Computed values

Al3AsGa2Sb4 (space group Cm) by PET-OMat-S+D3(BJ) (machine-learned potential) -> volume 27.7 Å³/atom
FeInIr2 (space group P4/mmm), P4/mmm chemical order, 67% hetero-pairs by r2SCAN meta-GGA (remark: doubtful: it includes the strain energy of another functional's geometry) -> energy relative to the Fm-3m order 37.55 meV/atom
PbSn2Te3 (space group P-3m1) by HSE06 hybrid DFT -> formation energy -0.34 eV/atom
Ca8Co (space group Fm-3m), +0.75% axial strain in the [110] direction by HSE12s -> energy relative to the unstrained cell 0.222 meV/atom, uniaxial stress, positive in tension 0.223 GPa
W (tungsten) (space group Im-3m) by DFT (PBEsol) -> lattice constant a 3.157 Å; vs experiment: a = 3.16 Å (bcc, pyrolytic deposit)
C3Si7 (space group Cm), (001)-plane biaxial strain: +1.6% by GFN1-xTB (tight binding) -> volume 15.2 Å³/atom
AsGa6P5 (space group C222), +1.6% axial strain in the [010] direction by r2SCAN meta-GGA -> volume 20.8 Å³/atom
Pd2Ni3In2 (space group C2/m), +3% shear strain between [100] and [010] by CHGNet 0.3.0 (machine-learned potential) -> energy relative to the unstrained cell 1.580 meV/atom, shear stress 1.090 GPa
AlBeIrZr (space group F-43m) by r2SCAN meta-GGA -> formation energy -0.70 eV/atom
PbSnTe2 (space group Amm2) by r2SCAN+rVV10 -> volume 32.8 Å³/atom
Sc4Sb2PSe (space group P4/mmm) by optB88-vdW (remark: doubtful: it includes the strain energy of another functional's geometry) -> formation energy -1.26 eV/atom
BaNiO2 (space group P3121), two-up, one-down spin sequence by mBEEF (remark: doubtful) -> energy relative to the parallel start 16.00 meV per Ni atom
Ni3Fe3Cu2 (space group Cmmm) by DFT (PBEsol) -> computed band gap 0.00 eV
FeGe2Sc2Zn4 (space group I4/mmm) by HISS -> density of states within about 0.2 eV of the Fermi level 0.232 states/eV per atom, spin polarisation near the Fermi level -7.50 %, largest spin moment on one atom 2.980 μB
W2VSnSe8 (space group P3m1) by rev-vdW-DF2 -> density 7.380 g/cm³, mean distance to the nearest neighbour 2.583 Å, lattice constant a 3.491 Å, lattice constant c 24.92 Å, mean distance from the Se site to its 3 nearest neighbours 2.583 Å
S4Se2Ta2W (space group P-6m2) by r2SCAN+D3(BJ) -> density 7.560 g/cm³, mean distance to the nearest neighbour 2.487 Å, lattice constant a 3.314 Å, lattice constant c 19.21 Å, mean distance from the Ta site to its 6 nearest neighbours 2.465 Å